Computed values

formula  symmetry  case  method  result
SrMn(SeO4)2  R-3  -  r2SCAN+U  root-mean-square displacement of Sr along one axis at 298 K 0.131 Å; root-mean-square displacement of Mn along one axis at 298 K 0.099 Å; root-mean-square displacement of Se along one axis at 298 K 0.088 Å; root-mean-square displacement of O along one axis at 298 K 0.120 Å
Cd2SnAs4  Pnma  at 300 K  r2SCAN+rVV10  wavenumber below which vibrational modes carry 50% of the heat current 24 1/cm; wavenumber below which vibrational modes carry 90% of the heat current 66 1/cm